Computed values

Crystal  Symmetry  Case  Method  Remark  Electron effective mass [m_0]
γ-P<sub>3</sub>N<sub>5</sub>  -  -  optB88-vdW  -  0.88
SrFI  P4/nmm  2D sheet, 1 layer  PBE+D3(BJ)  -  0.38
HfSnS4  Imma  -  DFT-PBE  -  0.19
Mg4Zn3O7  C2/m  -  revPBE  -  0.29
ZnMgCd<sub>2</sub>Te<sub>4</sub>  P-42m  -  DFT-r2SCAN  -  0.13
Al<sub>3</sub>In<sub>3</sub>Sb<sub>2</sub>P<sub>2</sub>As<sub>2</sub>  Cm  -  DFT-PBE  -  0.06
Ti2N2O  Cc  -  DFT (LDA)  doubtful  1.42
Sb4Se3Te3  C2/m  sheet, 1 layer  r²SCAN+D3(BJ)  -  0.12
β-ZrNCl  -  2D sheet, 1 layer  DFT (LDA)  -  0.59
Na2TaNbS6  R3  -  DFT-PBEsol  -  0.76
P-AuBr  -  2D sheet, 1 layer  PBE+D3  doubtful  3.66
AlGaSbAs  Cm  -  DFT-PBE  doubtful  0.04